V₄HgO₁₀ (Amm2, no. 38), with the lattice vectors of V₄ZnO₁₀
functional: DFT (PBEsol)
largest spin moment on one atom: 0.483 μB